| Compound | Space group | Method | Result |
|---|---|---|---|
| Cu₄Ge₂Sn₂Tb₃ | Immm | r²SCAN | density 8.85 g/cm³; energy above competing phases -21 meV/atom; states at Fermi level 0.20 per eV per atom |
| Al₂SeSi | I4̄2d | r²SCAN | lattice thermal conductivity along a at 300 K by the Boltzmann equation in r2SCAN 18.49 W/(m K); lattice thermal conductivity along b at 300 K by the Boltzmann equation in r2SCAN 18.49 W/(m K); lattice thermal conductivity along c at 300 K by the Boltzmann equation in r2SCAN 17.45 W/(m K); free path beyond which half of the heat is carried at 300 K by the Boltzmann equation in r2SCAN 118.4 nm; mean lattice thermal conductivity with one isotope of each element at 300 K by the Boltzmann equation in r2SCAN 19.00 W/(m K); share of the heat-carrying phonons' scattering that is by four-phonon collisions at 300 K by the Boltzmann equation in r2SCAN 7.5 % |
| LiPbInO4 | Imma | r²SCAN | lattice thermal conductivity in its best direction at 300 K by the Boltzmann equation in r2SCAN 8.22 W/(m K) |
| Hf2Zn3 | I4/mmm | phonons alone in r2SCAN, at 300 K | mean free path of electrons at 300 K in r2SCAN 5.1 nm |